Simulation summary

formula; system; theory; remark; E_B(C 1s) (adsorbate-free surface E_vac = 0, calibrated to one experimental line) [eV]
chlorinated (0001) surface of α-Al2O3 carrying 5.1 terminal (singly bonded) Cl and 5.1 bridging OH per nm²; "C atom (in C2H5Zn; bonded to 2 H, C and Zn) of the adsorbed product of the step O-H* + ZnEt2 → O-ZnEt* + C2H6, adsorbed at an areal density of 0.73/nm²"; PBEsol ΔSCF on r2SCAN+rVV10 geometries; "its lab check passed, but had no case like this; the product may have lower forms"; 289.69